Calculated properties

Within r2SCAN with HSE06 band edges, Ge at the Li position in LiNbO3-type lithium tantalate (with the pure elements as reservoirs) (remark: not checked against measurements) is found to have a formation energy (E_F = E_g/2) of 1.05 eV and a stable charge state q at midgap E_F of 3 e.

Within PBEsol on rescaled r2SCAN geometries, a free-standing 1.17 nm thick (10-10) film of Ru (P63/mmc) (10 atomic layers, both faces Ru-terminated and cut 0.78 Å above the next layer, with 8.7 O atoms/nm² adsorbed in an ordered layer on the top face) (remark: functionals differ widely on its moments) is found to have a density of states at the Fermi energy per conductor atom of 1.00 states/(eV atom).

Within PBEsol on r2SCAN geometries, an extra Cu atom in hydrogenated amorphous silicon carbonitride (SiCN:H) with 39% H (charge 0, mean over cells) (remark: not checked against measurements; the glass is a bond-switching model) is found to have an activation barrier for moving 10 Å from the ground-state site of 1.48 eV.

Within scalar-relativistic r2SCAN, a neutral Sn atom interacting with a neutral Tl atom in vacuum (lowest electronic state found, classical scattering by the repulsive part of the potential, Tl striking Sn at rest, by laboratory energy) (remark: not checked against measurements) is found to have a nuclear stopping power per unit atomic number density at 272 eV of 743 eV Å², a nuclear stopping power per unit atomic number density at 817 eV of 1480 eV Å², a nuclear stopping power per unit atomic number density at 2722 eV of 2860 eV Å² and a nuclear stopping power per unit atomic number density at 8165 eV of 4820 eV Å².

the gas-phase reaction Mo(CO)5(py) → Mo(CO)4(py) + CO (py: pyridine) was studied in PBE0-D3(BJ), where its R(Mo-C_LG) in the reactant, LG = leaving group equals 2.040 angstrom, its total bond order to the leaving ligand (Wiberg-Mayer analysis) equals 0.83, its k_rel (relaxed force constant) of the bond undergoing dissociation equals 204 N/m, its q_Bader(LG), reactant (LG = leaving group) equals -0.27 e and its ΔE_elec for dissociation into unrelaxed fragments equals 190 kJ/mol.

Within r2SCAN with semicore states, a Zn atom (bonded to 4 O at 1.93 to 2.12 Å) in amorphous InGaZnO4 (cooled at 270 K/ps) (defect-free, quenched sample 6) (remark: such values missed their lab check; a learned potential made the glass) is found to have a zinc-67 quadrupolar coupling C_Q of 25.4 MHz.

The band of the symmetric Ru-C stretch of CH bonded to two C and Ru (one mode per cell) at the reacting site after the step O-H* + Ru(EtCp)(dmpd) → O-Ru(EtCp)* + Hdmpd (dmpd = 2,4-dimethylpentadienyl) on OH-terminated α-cristobalite SiO2(101) with 4.9 single Si-OH groups per nm² (1.6 nm² cell) was studied in rev-vdW-DF2 (remark: such values missed their lab check in r2SCAN+rVV10; the product may have lower forms; less sure, as it couples to atoms that were held), where its vibrational frequency in the harmonic approximation equals 435 cm^-1.

Within RPBE//rev-vdW-DF2, the reaction CH3OH* + I* → CH3O* + HI* on Mo(110) is found to have a barrier height from the separately adsorbed reactants of 1.52 eV.